At the r²SCAN + SOC level, free holes in ScTaO4 (scandium tantalate) (C2/c) shows a Seebeck coefficient at 300 K (doping 1e+18 per cm³) of 693 μV/K, a Seebeck coefficient at 300 K (doping 1e+19 per cm³) of 495 μV/K, a Seebeck coefficient at 300 K (doping 1e+20 per cm³) of 298 μV/K and a Seebeck coefficient at 300 K (doping 1e+21 per cm³) of 116 μV/K.
According to r²SCAN + SOC, free holes in 1T-hafnium ditelluride (remark: The undoped crystal's own electrons and holes change the coefficient by 10 μV/K or more up to 10²⁰ per cm³ at 300 K, up to 10²⁰ at 600 K and up to 10²¹ at 900 K, and the second set's often at heavier doping and lower temperature too. Those values, of which some even have their sign reversed, hang on the overlap, and on giving electrons and holes the same relaxation time. r2SCAN can close a real gap. HSE06 gives these bands no gap) has a Seebeck coefficient at 300 K (doping 1e+18 per cm³) of -23 μV/K, a Seebeck coefficient at 300 K (doping 1e+19 per cm³) of -23 μV/K, a Seebeck coefficient at 300 K (doping 1e+20 per cm³) of -20 μV/K and a Seebeck coefficient at 300 K (doping 1e+21 per cm³) of 15 μV/K.
At the r²SCAN + SOC level, free holes in Al4CdAs4Se (R3m) shows a Seebeck coefficient at 300 K (doping 1e+18 per cm³) of 439 μV/K, a Seebeck coefficient at 300 K (doping 1e+19 per cm³) of 252 μV/K, a Seebeck coefficient at 300 K (doping 1e+20 per cm³) of 116 μV/K and a Seebeck coefficient at 300 K (doping 1e+21 per cm³) of 52 μV/K.
At the r²SCAN + SOC level, free holes in La3SbO7 (Cmcm) shows a Seebeck coefficient at 300 K (doping 1e+18 per cm³) of 611 μV/K, a Seebeck coefficient at 300 K (doping 1e+19 per cm³) of 413 μV/K, a Seebeck coefficient at 300 K (doping 1e+20 per cm³) of 222 μV/K and a Seebeck coefficient at 300 K (doping 1e+21 per cm³) of 78 μV/K.